Computed values

According to rev-vdW-DF2, Si3H8 on Si-terminated Mo3Si(110) with 3.0 preadsorbed CO per nm² (1.35 nm² cell) (remark: it may split as it lands) has a d(Si_ads–Mo_surf), shortest of 2.66 Å, a d(H_ads–Mo_surf), shortest of 1.79 Å, a minimum Si-Si bond length between adsorbate and surface of 2.73 Å, a maximum Si-H bond length within the adsorbate of 1.72 Å and a d_max(Si-Si) within the adsorbate of 2.38 Å.